* TlAgSe2 [P-31m]: vdW-DF2 formation energy per atom 0.03 eV atom⁻¹